First-principles data

Formula	Case	Theory	Remark	Result
reaction CH* → C* + H* on Si-terminated C54-TiSi2(111)	-	harmonic transition-state theory on r²SCAN+rVV10//rev-vdW-DF2	the same calculation in rev-vdW-DF2 missed its lab check on barriers	log10(kf/s⁻¹) at 200 °C 0.8; log10(kf/s⁻¹) at 300 °C 3.0; log10(kf/s⁻¹) at 400 °C 4.5
*C2H5 → *CH3CH + *H on the Ni/Si-terminated NiSi(111) facet	-	harmonic transition-state theory on r²SCAN+rVV10//rev-vdW-DF2	the same calculation in rev-vdW-DF2 missed its lab check on barriers; the barrier may be too low, as DFT didn't follow the whole path	log10(kf/s⁻¹) at 200 °C -0.6; log10(kf/s⁻¹) at 300 °C 1.7; log10(kf/s⁻¹) at 400 °C 3.4; log10(k_rev/s⁻¹) at 300 °C, per site at unit coverages 1.6
reaction Ru(cymene)(tmm)* + O* → Ru(CH2C(CH)CH2)(cymene)* + OH* on Ru(0001)	cymene: p-cymene, tmm: trimethylenemethane	harmonic transition-state theory on r²SCAN+rVV10//rev-vdW-DF2	the same calculation in rev-vdW-DF2 missed its lab check on barriers	log10 of the site-normalized forward rate constant in s⁻¹ at unit coverages, 200 °C -1.1; log10 of the site-normalized forward rate constant in s⁻¹ at unit coverages, 300 °C 1.4; log10 of the site-normalized forward rate constant in s⁻¹ at unit coverages, 400 °C 3.2; log10(k_rev/s⁻¹) at 300 °C, per site at unit coverages -18.0
elementary step CH3CH2CH2* + * → CH3CHCH2* + H* on Mo(321)	-	harmonic transition-state theory on r²SCAN+rVV10//rev-vdW-DF2	the same calculation in rev-vdW-DF2 missed its lab check on barriers	log10(kf/s⁻¹) at 200 °C 12.3; log10(kf/s⁻¹) at 300 °C 12.5; log10(kf/s⁻¹) at 400 °C 12.6; log10(k_rev/s⁻¹) at 300 °C, per site at unit coverages 7.4
reaction CCCC* → CCC* + C* on the Si-terminated tetragonal WSi2(112) surface	-	harmonic transition-state theory on r²SCAN+rVV10//rev-vdW-DF2	the same calculation in rev-vdW-DF2 missed its lab check on barriers; the surface itself rearranges; the barrier may be too low, as DFT didn't follow the whole path; the barrier may be far too high, as the path may not begin at the reactant's lowest pose	log10(kf/s⁻¹) at 200 °C -1.9; log10(kf/s⁻¹) at 300 °C 0.9; log10(kf/s⁻¹) at 400 °C 2.9; log10(k_rev/s⁻¹) at 300 °C, per site at unit coverages 1.1
CH2CHCH2O* + O* → CHCHCH2O* + OH* step on the (0001) surface of Co	-	harmonic transition-state theory on r²SCAN+rVV10//rev-vdW-DF2	the same calculation in rev-vdW-DF2 missed its lab check on barriers	log10 of the site-normalized forward rate constant in s⁻¹ at unit coverages, 200 °C 2.5; log10 of the site-normalized forward rate constant in s⁻¹ at unit coverages, 300 °C 4.4; log10 of the site-normalized forward rate constant in s⁻¹ at unit coverages, 400 °C 5.7; log10(k_rev/s⁻¹) at 300 °C, per site at unit coverages 7.1
the reaction MoO(OH)* + H* → MoO* + H2O* on Si-terminated Mo5Si3(110)	-	harmonic transition-state theory on r²SCAN+rVV10//rev-vdW-DF2	the same calculation in rev-vdW-DF2 missed its lab check on barriers; the saddle is only one stage's, and another may be higher; a lower path, on which other bonds change too, may exist; DFT didn't follow the whole path	log10 of the site-normalized forward rate constant in s⁻¹ at unit coverages, 200 °C -8.8; log10 of the site-normalized forward rate constant in s⁻¹ at unit coverages, 300 °C -5.1; log10 of the site-normalized forward rate constant in s⁻¹ at unit coverages, 400 °C -2.5; log10(k_rev/s⁻¹) at 300 °C, per site at unit coverages 7.4
SiH2CH3(a) → SiHCH3(a) + H(a) on the Si-terminated (111) face of CoSi2	-	harmonic transition-state theory on rev-vdW-DF2	this method missed its lab check on barriers	log10(kf/s⁻¹) at 200 °C 11.3; log10(kf/s⁻¹) at 300 °C 11.4; log10(kf/s⁻¹) at 400 °C 11.6; log10(k_rev/s⁻¹) at 300 °C, per site at unit coverages 8.2
reaction chain-C6* → 2 CCC* on Si-terminated PtSi(011) (axes b < a < c)	chain-C6: a chain of bare carbon atoms	harmonic transition-state theory on rev-vdW-DF2	this method missed its lab check on barriers	log10(kf/s⁻¹) at 200 °C -7.6; log10(kf/s⁻¹) at 300 °C -4.3; log10(kf/s⁻¹) at 400 °C -1.9
elementary step CH3NC(CH3)NCHO* + * → CH3NC(CH3)NCO* + H* on Cu(111)	-	harmonic transition-state theory on RPBE//rev-vdW-DF2	-	log10(kf/s⁻¹) at 200 °C 1.3; log10(kf/s⁻¹) at 300 °C 3.5; log10(kf/s⁻¹) at 400 °C 5.1; log10(k_rev/s⁻¹) at 300 °C, per site at unit coverages 8.6
the reaction SiHCH3* → SiCH3* + H* on Co/Si-terminated CoSi(100)	-	harmonic transition-state theory on optB88-vdW//rev-vdW-DF2	the same calculation in rev-vdW-DF2 missed its lab check on barriers	log10(kf/s⁻¹) at 200 °C 10.4; log10(kf/s⁻¹) at 300 °C 11.0; log10(kf/s⁻¹) at 400 °C 11.4
the reaction CO* → C* + O* on Ni(111)	-	harmonic transition-state theory on rev-vdW-DF2	this method missed its lab check on barriers	log10(kf/s⁻¹) at 200 °C -17.4; log10(kf/s⁻¹) at 300 °C -12.2; log10(kf/s⁻¹) at 400 °C -8.6; log10(k_rev/s⁻¹) at 300 °C, per site at unit coverages -1.0; log10 γ at 300 °C, γ = reaction probability per gas-surface collision -11.1
hydrogenation of hfac* by H2O* to hfacH* and OH* on Rh(211)	Hhfac: hexafluoroacetylacetone (enol), hfac: hexafluoroacetylacetonate	harmonic transition-state theory on RPBE//rev-vdW-DF2	-	log10 of the site-normalized forward rate constant in s⁻¹ at unit coverages, 200 °C 6.8; log10 of the site-normalized forward rate constant in s⁻¹ at unit coverages, 300 °C 7.6; log10 of the site-normalized forward rate constant in s⁻¹ at unit coverages, 400 °C 8.1; log10(k_rev/s⁻¹) at 300 °C, per site at unit coverages 3.7
CH3C(CH2)N* → CH3CCH2* + N* on ε-TaN(10-11) (N-terminated)	-	harmonic transition-state theory on r²SCAN+rVV10//rev-vdW-DF2	the same calculation in rev-vdW-DF2 missed its lab check on barriers	log10(kf/s⁻¹) at 200 °C -5.1; log10(kf/s⁻¹) at 300 °C -1.9; log10(kf/s⁻¹) at 400 °C 0.4; log10(k_rev/s⁻¹) at 300 °C, per site at unit coverages -4.1
the reaction Al(Me-amd)* → Al* + Me-amd* on Ir(111)	Me-amd: N,N'-dimethylacetamidinate	harmonic transition-state theory on r²SCAN+rVV10//rev-vdW-DF2	the same calculation in rev-vdW-DF2 missed its lab check on barriers	log10(kf/s⁻¹) at 200 °C 1.6; log10(kf/s⁻¹) at 300 °C 3.0; log10(kf/s⁻¹) at 400 °C 4.1; log10(k_rev/s⁻¹) at 300 °C, per site at unit coverages 8.5
reaction RhCp(CO)2* + H* → Rh(CO)2* + CpH* on Si-terminated MnP-type RhSi(011) (axes b < a < c)	-	harmonic transition-state theory on RPBE//rev-vdW-DF2	the path may rise further; a lower path, on which other bonds change too, may exist; only an estimate, as no saddle converged	log10 of the site-normalized forward rate constant in s⁻¹ at unit coverages, 200 °C -1.3; log10 of the site-normalized forward rate constant in s⁻¹ at unit coverages, 300 °C 1.1; log10 of the site-normalized forward rate constant in s⁻¹ at unit coverages, 400 °C 2.8; log10(k_rev/s⁻¹) at 300 °C, per site at unit coverages -8.9
surface reaction HCHO* → CH2* + O* on the Ni-terminated δ-Ni2Si(100) surface (axes b < a < c)	-	harmonic transition-state theory on r²SCAN+rVV10//rev-vdW-DF2	the same calculation in rev-vdW-DF2 missed its lab check on barriers	log10(kf/s⁻¹) at 200 °C 6.5; log10(kf/s⁻¹) at 300 °C 7.7; log10(kf/s⁻¹) at 400 °C 8.5; log10(k_rev/s⁻¹) at 300 °C, per site at unit coverages 1.9; log10 γ at 300 °C, γ = reaction probability per gas-surface collision 0.0
CHNH(a) → CNH(a) + H(a) on the Al-terminated (110) face of Al3Ta	-	harmonic transition-state theory on r²SCAN+rVV10//rev-vdW-DF2	the same calculation in rev-vdW-DF2 missed its lab check on barriers	log10(kf/s⁻¹) at 200 °C -2.2; log10(kf/s⁻¹) at 300 °C 0.4; log10(kf/s⁻¹) at 400 °C 2.4; log10(k_rev/s⁻¹) at 300 °C, per site at unit coverages 8.3
CH3CCH(a) → CH3CC(a) + H(a) on the Al-terminated (100) face of RuAl	-	harmonic transition-state theory on RPBE//rev-vdW-DF2	the program warned about an electronic state	log10(kf/s⁻¹) at 200 °C 2.3; log10(kf/s⁻¹) at 300 °C 4.2; log10(kf/s⁻¹) at 400 °C 5.6
CH3C(a) → CH2C(a) + H(a) on the Si-terminated (111) face of NiSi2	-	harmonic transition-state theory on RPBE//rev-vdW-DF2	-	log10(kf/s⁻¹) at 200 °C 3.0; log10(kf/s⁻¹) at 300 °C 4.8; log10(kf/s⁻¹) at 400 °C 6.0; log10(k_rev/s⁻¹) at 300 °C, per site at unit coverages 4.9
reaction Cu(acac)2* → Cu(acac)* + acac* on Al-terminated θ-CuAl2(001) precovered with 5.5 C2H5 per nm²	1.83 nm² cell, acac: acetylacetonate	harmonic transition-state theory on RPBE//rev-vdW-DF2	the surface itself rearranges; it may split as it lands; the layer rearranges into a higher form than its reference, and a lower one may exist; getting through the layer probably has a higher barrier; may be too fast, as any rise to the separated fragments isn't counted; the reactant is unbound in this method, so this means little	log10(kf/s⁻¹) at 200 °C -20.2; log10(kf/s⁻¹) at 300 °C -15.1; log10(kf/s⁻¹) at 400 °C -11.4
reaction AlH2(Cp)* → AlH2* + (Cp)* on Al/Co-terminated CoAl(110)	-	harmonic transition-state theory on r²SCAN+rVV10//rev-vdW-DF2	the same calculation in rev-vdW-DF2 missed its lab check on barriers; the energy of spin polarization is rev-vdW-DF2's; the program warned about an electronic state; the slab's lower magnetic state isn't used	log10(kf/s⁻¹) at 200 °C 5.5; log10(kf/s⁻¹) at 300 °C 6.9; log10(kf/s⁻¹) at 400 °C 7.9; log10(k_rev/s⁻¹) at 300 °C, per site at unit coverages 9.2; log10 γ at 300 °C, γ = reaction probability per gas-surface collision 0.0
F loss from SiClF* to give SiCl* and F* on the Si-terminated (10-11) facet of hexagonal-phase MoSi2	-	harmonic transition-state theory on optB88-vdW//rev-vdW-DF2	the same calculation in rev-vdW-DF2 missed its lab check on barriers	log10(kf/s⁻¹) at 200 °C 7.9; log10(kf/s⁻¹) at 300 °C 8.6; log10(kf/s⁻¹) at 400 °C 9.1; log10(k_rev/s⁻¹) at 300 °C, per site at unit coverages 8.8
the reaction Ni(Cp)* → Ni* + (Cp)* on Al/Ni-terminated NiAl(110) precovered with 12.8 Al per nm²	0.94 nm² cell	harmonic transition-state theory on RPBE//rev-vdW-DF2	the barrier may be too high, as the path starts above the reactants' lowest state; the saddle is mainly another motion than the bond's breaking	log10(kf/s⁻¹) at 200 °C 2.7; log10(kf/s⁻¹) at 300 °C 4.6; log10(kf/s⁻¹) at 400 °C 5.9
reaction cyclo[CCCHCHCHCH]* → CCHCHCHCHC* on Ru/Si-terminated CsCl-type RuSi(110)	-	harmonic transition-state theory on rev-vdW-DF2	this method missed its lab check on barriers	log10(kf/s⁻¹) at 200 °C 1.2; log10(kf/s⁻¹) at 300 °C 3.2; log10(kf/s⁻¹) at 400 °C 4.6; log10 kb(300 °C) in s⁻¹, backward reaction 8.2
elementary step W(C2H5)F2* + * → W(C2H5)F* + F* on W(110)	-	harmonic transition-state theory on rev-vdW-DF2	this method missed its lab check on barriers	log10(kf/s⁻¹) at 200 °C 10.2; log10(kf/s⁻¹) at 300 °C 10.8; log10(kf/s⁻¹) at 400 °C 11.2; log10(k_rev/s⁻¹) at 300 °C, per site at unit coverages 9.3
reaction Hf(N(CH3)2)2N* → Hf(N(CH3)2)2* + N* on Hf/N-terminated HfN(100)	-	harmonic transition-state theory on rev-vdW-DF2	this method missed its lab check on barriers; the program warned about an electronic state	log10(kf/s⁻¹) at 200 °C -19.4; log10(kf/s⁻¹) at 300 °C -13.7; log10(kf/s⁻¹) at 400 °C -9.6; log10(k_rev/s⁻¹) at 300 °C, per site at unit coverages 8.2
the reaction CCCCC* → CCCC* + C* on Al-terminated Al3Ti(110)	-	harmonic transition-state theory on optB88-vdW//rev-vdW-DF2	the same calculation in rev-vdW-DF2 missed its lab check on barriers	log10(kf/s⁻¹) at 200 °C 2.7; log10(kf/s⁻¹) at 300 °C 4.5; log10(kf/s⁻¹) at 400 °C 5.8; log10(k_rev/s⁻¹) at 300 °C, per site at unit coverages 9.6
*CH3NH2 → *CH2NH2 + *H on the Al/Sc-terminated Al3Sc(111) facet	-	harmonic transition-state theory on optB88-vdW//rev-vdW-DF2	the same calculation in rev-vdW-DF2 missed its lab check on barriers	log10(kf/s⁻¹) at 200 °C -0.7; log10(kf/s⁻¹) at 300 °C 1.6; log10(kf/s⁻¹) at 400 °C 3.2; log10(k_rev/s⁻¹) at 300 °C, per site at unit coverages 2.4; log10 γ at 300 °C, γ = reaction probability per gas-surface collision -4.8
*IrH(PF3) → *Ir(PF3) + *H on the Al/Ir-terminated IrAl(110) facet	-	harmonic transition-state theory on r²SCAN+rVV10//rev-vdW-DF2	the same calculation in rev-vdW-DF2 missed its lab check on barriers	log10(kf/s⁻¹) at 200 °C 9.2; log10(kf/s⁻¹) at 300 °C 9.9; log10(kf/s⁻¹) at 400 °C 10.5; log10(k_rev/s⁻¹) at 300 °C, per site at unit coverages 11.2
H loss from adsorbed Mo(NH3)F4 to give Mo(NH2)F4* and H* on β-Mo2N(001) with Mo/N termination	-	harmonic transition-state theory on rev-vdW-DF2	this method missed its lab check on barriers	log10(kf/s⁻¹) at 200 °C 2.6; log10(kf/s⁻¹) at 300 °C 4.2; log10(kf/s⁻¹) at 400 °C 5.4; log10(k_rev/s⁻¹) at 300 °C, per site at unit coverages -0.2